Crystal & Symmetry & System & Theory & Remark & Result \\
\hline
RuNi3Rh3Al & R3m & - & SevenNet-0 (machine-learned potential) & - & elastic constant C11 337.5 GPa; elastic constant C12 204.1 GPa; elastic constant C13 147.2 GPa; elastic constant C33 331.6 GPa; elastic constant C44 23.30 GPa \\
SrZn5 & F-43m & at the lattice parameters of SrAg5 & PET-OMat-S (machine-learned potential) & - & elastic constant C11 7.50 GPa; elastic constant C12 33.27 GPa; elastic constant C44 -24.66 GPa \\
InAg2Sb & P4/mmm & - & r2SCAN & doubtful: the cell is unstable against strain in DFT & elastic constant C11 70.31 GPa; elastic constant C12 83.05 GPa; elastic constant C13 33.93 GPa; elastic constant C33 104.6 GPa; elastic constant C44 -4.66 GPa \\
Ti2MoPt & P4/mmm & - & PBEsol & doubtful: the k-mesh, or the interpolation on it, may be too coarse & elastic constant C11 275.5 GPa; elastic constant C12 191.9 GPa \\
Mn7Ni & Im-3m & - & PET-OMat-S (machine-learned potential) & - & elastic constant C11 35.58 GPa; elastic constant C12 37.12 GPa; elastic constant C44 100.9 GPa \\
Ag2HgSiO4 & I-4 & - & MACE-MPA-0 (machine-learned potential) & - & elastic constant C11 101.9 GPa; elastic constant C12 113.5 GPa; elastic constant C13 58.49 GPa; elastic constant C33 98.69 GPa; elastic constant C44 -7.51 GPa \\
MnGe4S5 & I4 & at the lattice parameters of MnGe4Se5 & r2SCAN & - & elastic constant C11 42.54 GPa; elastic constant C12 4.74 GPa; elastic constant C13 -0.91 GPa; elastic constant C33 60.33 GPa; elastic constant C44 -10.34 GPa; largest spin moment on one atom 4.458 μB \\
Nb3MoCo3Al & P-6m2 & - & PET-OMat-S (machine-learned potential) & - & elastic constant C11 -442.3 GPa; elastic constant C12 796.0 GPa; elastic constant C13 147.8 GPa; elastic constant C33 266.1 GPa; elastic constant C44 15.58 GPa \\
CaPbF6 & R-3 & - & r2SCAN & doubtful: the cell is unstable against strain in DFT & elastic constant C11 74.50 GPa; elastic constant C12 60.16 GPa; elastic constant C13 28.59 GPa; elastic constant C33 130.7 GPa; elastic constant C44 -10.25 GPa \\
Ta6CuP2 & P-62m & - & PBEsol & doubtful: the cell is unstable against strain in DFT & elastic constant C11 259.3 GPa; elastic constant C12 279.0 GPa; elastic constant C13 168.5 GPa; elastic constant C33 317.6 GPa; elastic constant C44 104.5 GPa \\
Sr2Lu2O5 & P4/mmm & - & SOGGA & doubtful: the cell is unstable against strain in DFT & elastic constant C11 149.7 GPa; elastic constant C12 163.4 GPa; elastic constant C13 64.54 GPa; elastic constant C33 133.3 GPa; elastic constant C44 32.47 GPa \\
Zr3TiSe8 & P-43m & - & MACE-MPA-0 (machine-learned potential) & - & elastic constant C11 122.1 GPa; elastic constant C12 56.32 GPa; elastic constant C44 -49.72 GPa \\